Calculated properties

We ran B3LYP-D4/C-PCM with 12 explicit outer waters on [TiF4(H2O)2]⁻(aq) (doublet state, octahedral geometry) and found that its av. Ti–F bond distance is 1.950 Å, its mean bond length ⟨Ti–Ow⟩ is 2.199 Å, its number of solute–outer water hydrogen bonds with the solute as donor is 4 and its number of H-bonds accepted from outer-shell waters is 6.

We ran B3LYP-D4/C-PCM with 12 explicit outer waters on aqueous [TiOF4]²⁻ (square pyramidal, singlet) and found that its av. Ti–F bond distance is 1.910 Å, its mean bond length ⟨Ti–O_oxo⟩ is 1.679 Å, its number of solute–outer water hydrogen bonds with the solute as donor is 0.00 and its number of H-bonds accepted from outer-shell waters is 8.